## Co3NiZr2 (R-3m, #166)
MACE-MPA-0 (machine-learned potential) results
remark: without LO-TO splitting
highest zone-center phonon frequency: 294 cm-1

## MgSnSe2 (P4/mmm)
revPBE results
volume: 25.2 Å³/atom

## SnCs2I6 double perovskite, -1.5% strain applied along the [111] axis
HSE06@PBE results
calculated band gap: 0.93 eV

## rhombohedral CsGeCl3, +0.75% strain applied along the [1-100] axis
rSCAN results
volume: 31.8 Å³/atom

## Ge5Si9 (R3m, #160), -3% biaxial strain parallel to (0001)
Tersoff (force field) results
volume: 20.0 Å³/atom

## Al2Sc2YN5 (R-3m, #166)
PBEsol results
hole mass (harmonic mean over directions): 0.440 m_e
shear modulus (Hill average): 134.3 GPa
Young's modulus (Hill average): 333.2 GPa
elastic constant C11: 406.9 GPa
elastic constant C12: 130.2 GPa

## Ni4Pt3PdSi8 (Pm, #6), under 20 GPa
PBEsol results
volume: 12.3 Å³/atom

## InSbSe2Te (R3m), +1% biaxial strain in the (0001) plane
HSE06@PBE results
remark: doubtful: the step to a band edge, which was taken from another method's bands, may not hold here
calculated smallest direct gap: 0.418 eV

## Co6HfGe3Si3 (P-6m2, #187), +0.75% strain applied along the [11-20] axis
PBEsol results
lattice constant c: 7.619 Å
density: 8.643 g/cm³
mean distance to the nearest neighbour: 2.390 Å
shortest distance from Co to its first shell of neighbours: 2.351 Å
longest distance from Co to its first shell of neighbours: 2.576 Å
mean transverse strain: -0.159 %

## GaAlSbBi (P3m1, #156), -1.5% biaxial strain parallel to (0001)
PBE results
lowest optical phonon at the zone centre (negative if imaginary): 31.58 cm⁻¹

## NbReS4, sheet
PBE results
mean distance to the nearest neighbour: 2.410 Å
height between the outermost atoms: 3.197 Å
lattice constant a: 3.207 Å
lattice constant b: 5.558 Å
mean distance from the Re site to its 6 nearest neighbours: 2.404 Å

## MoWS2Se2 (Pm, #6), +1% biaxial strain parallel to (001)
PBE+D3(BJ) results
lattice constant a: 5.617 Å
lattice constant b: 3.246 Å
lattice constant c: 12.44 Å
density: 7.348 g/cm³
mean distance to the nearest neighbour: 2.452 Å
shortest distance from S to its first shell of neighbours: 2.409 Å

## LiOH (P4/nmm, #129), ε = -2.4% along [110], all other strain components zero
r²SCAN+D3(BJ) results
lowest optical phonon at the zone centre (negative if imaginary): 282.6 cm⁻¹
mean electronic relative permittivity: 2.263
long-wavelength refractive index (mean over directions): 1.504
experiment: unstrained LiOH (P4/nmm): refractive index 1.46 (at 589 nm)

## AlGa2As3 (P3m1, #156)
PBEsol results
volume: 22.8 Å³/atom

## BaAlGeH (P3m1), -0.75% uniaxial strain along [0001]
PBE0@PBE results
calculated smallest direct gap: 2.177 eV

## SnAuIn3 (Cm, #8), -1% strain applied along the [010] axis
PBE results
longest distance from In to its first shell of neighbours: 3.224 Å
mean transverse strain: 0.414 %